We ran PBEsol on the (0001) facet of hexagonal Ti$_{2}$BS (P6$_{3}$/mmc, #194) and found that its surface energy is 1.91 J/m^2.
When the (311) facet of cubic VCr$_{4}$CuS$_{8}$ (F$\bar{4}$3m, #216) is calculated with r2SCAN, the surface energy is 0.77 J/m^2.
When the (101) facet of orthorhombic CoPd$_{2}$Si (Pnma, #62) is calculated with r2SCAN, the surface energy is 1.55 J/m^2.
When the (310) facet of spinel Fe$_{2}$MnO$_{4}$ (Fd$\bar{3}$m, #227) is calculated with r2SCAN+U, the surface energy is 1.44 J/m^2.
When the (11$\bar{2}$2) facet of hexagonal Pd$_{5}$La (P6/mmm, #191) is calculated with r2SCAN, the surface energy is 1.51 J/m^2.
When the (001) facet of tetragonal Al$_{8}$Fe$_{3}$Mo (P4/mmm, #123) is calculated with r2SCAN, the surface energy is 1.38 J/m^2.
We ran r2SCAN on the (210) surface of ZrNb2MoAs4 (Pm) and found that its surface energy is 1.43 J/m^2.
When the (213) facet of tetragonal TcNb$_{2}$ (I4/mmm, #139) is calculated with r2SCAN, the surface energy is 2.95 J/m^2.
When the (10-17) surface of Mn3Fe (R-3m) is calculated with r2SCAN, the surface energy is 1.81 J/m^2.
We ran r2SCAN on the (010) facet of monoclinic AlNiCo$_{3}$Si$_{3}$ (P2$_{1}$, #4) (no spin) and found that its surface energy is 2.09 J/m^2.
We ran r2SCAN on the (101) facet of T′-phase CuLa$_{2}$O$_{4}$ (remark: may be polar) and found that its surface energy is 1.00 J/m^2.
We ran PBEsol on the (0001) facet of hexagonal Pd$_{8}$NiSr$_{3}$ (P$\bar{6}$m2, #187) and found that its surface energy is 1.12 J/m^2.
When the (100) facet of cubic CoMgCa$_{4}$ (F$\bar{4}$3m, #216) (no spin) is calculated with PBEsol, the surface energy is 0.69 J/m^2.
When the (111) surface of NaCaBi (P4/nmm) is calculated with r2SCAN, the surface energy is 0.45 J/m^2.
When the (21-30) surface of Zr5CSb3 (P63/mcm) is calculated with r2SCAN, the surface energy is 1.20 J/m^2.
When the (010) facet of monoclinic Al$_{2}$MgSe$_{4}$ (Pm, #6) is calculated with r2SCAN, the surface energy is 0.55 J/m^2.
When the (110) facet of orthorhombic SrI$_{2}$ (Pbca, #61) is calculated with r2SCAN, the surface energy is 0.21 J/m^2.
We ran r2SCAN on the (210) facet of tetragonal Ca$_{2}$SiO$_{4}$ (P4/mmm, #123) (remark: may be polar) and found that its surface energy is 1.37 J/m^2.
We ran r2SCAN on the (0001) facet of hexagonal IrRuBa$_{3}$LiO$_{9}$ (P6$_{3}$mc, #186) (remark: may be polar) and found that its surface energy is 0.66 J/m^2.
We ran r2SCAN on the (310) facet of γ-Li$_{3}$PO$_{4}$ and found that its surface energy is 0.60 J/m^2.
When the (102) facet of orthorhombic WSi$_{2}$ (Pnma, #62) is calculated with r2SCAN, the surface energy is 2.28 J/m^2.
We ran r2SCAN on the (110) surface of MoFe3Al6Si2 (P4/nmm) and found that its surface energy is 1.67 J/m^2.
We ran r2SCAN on the (10$\bar{1}$1) facet of NiAs-type BiRh and found that its surface energy is 0.78 J/m^2.
We ran r2SCAN on the (010) facet of monoclinic GaMg$_{3}$N$_{3}$ (Cc, #9) and found that its surface energy is 0.95 J/m^2.
We ran r2SCAN+rVV10 on the (110) facet of tetragonal Zn$_{3}$TeSe$_{2}$ (I$\bar{4}$m2, #119) and found that its surface energy is 0.62 J/m^2.
We ran r2SCAN on the (111) facet of tetragonal Mo$_{2}$Co$_{4}$ZnLiN$_{8}$ (P$\bar{4}$2m, #111) and found that its surface energy is 1.42 J/m^2.
When the (010) facet of monoclinic PrB$_{2}$O$_{4}$Cl (P2$_{1}$, #4) is calculated with r2SCAN+rVV10, the surface energy is 0.34 J/m^2.
When the (100) facet of monoclinic V$_{2}$AlLiS$_{6}$ (C2, #5) is calculated with r2SCAN+rVV10, the surface energy is 0.18 J/m^2.
We ran r2SCAN on the (211) facet of tetragonal SnMn$_{4}$NbTiSb (P4/mmm, #123) and found that its surface energy is 1.35 J/m^2.
When the (001) facet of orthorhombic AlMnTa (Imma, #74) is calculated with r2SCAN, the surface energy is 2.72 J/m^2.
We ran r2SCAN on the (331) surface of Co2FeGa (Fm-3m) and found that its surface energy is 2.45 J/m^2.
When the (001) surface of Ba3Fe4Pd2As6 (I4/mmm) is calculated with r2SCAN, the surface energy is 0.65 J/m^2.